HgPb2Sn in Cm, (010) surface, 5.1 Å film
functional: DFT-PBEsol
DOS at E<sub>F</sub>: 0.444 states/eV per atom

TiSnS2Se2 in P2/m
functional: optB88-vdW
DOS at E<sub>F</sub>: 0.267 states/eV per atom

indium phosphide (InP) in P4/nmm, two-dimensional (2D) nanosheet, 4-layer-thick film
functional: DFT (LDA)
remark: doubtful
DOS at E<sub>F</sub>: 0.258 states/eV per atom

2H-vanadium ditelluride, two-dimensional (2D) nanosheet, 4-layer-thick film
functional: DFT (LDA)
DOS at E<sub>F</sub>: 0.454 states/eV per atom
near-E<sub>F</sub> spin polarization: -26.52 %
largest atomic spin magnetic moment: 0.807 μB

MgP<sub>2</sub>TiS<sub>6</sub> in C2, two-dimensional (2D) nanosheet, 2-layer-thick film
functional: PBE+D3(BJ)
remark: not the ground state
DOS at E<sub>F</sub>: 0.334 states/eV per atom
near-E<sub>F</sub> spin polarization: 47.58 %
largest atomic spin magnetic moment: 1.104 μB

TaSi2 in I4/mmm
functional: DFT-PBEsol
DOS at E<sub>F</sub>: 0.281 states/eV per atom
Fermi-surface average of v<sub>F</sub>: 7.701 10⁵ m/s

HfTiGe<sub>2</sub> in P2<sub>1</sub>/m
functional: LDA (VWN)
DOS at E<sub>F</sub>: 0.207 states/eV per atom

WGeSi, (110)-oriented slab, thickness ~14 Å, Ti replacing the outermost Ge atoms
functional: DFT-PBE
DOS at E<sub>F</sub>: 0.708 states/eV per atom
near-E<sub>F</sub> spin polarization: -27.98 %
largest atomic spin magnetic moment: 0.307 μB